* Ba$_{3}$NF$_{3}$ [P2$_{1}$/m], valence-band holes: HSE06+SOC maximum S²σ/τ at 300 K 11 ×10¹⁰ W/(m K² s), maximum S²σ/τ at 600 K 16 ×10¹⁰ W/(m K² s), maximum S²σ/τ at 900 K 18 ×10¹⁰ W/(m K² s)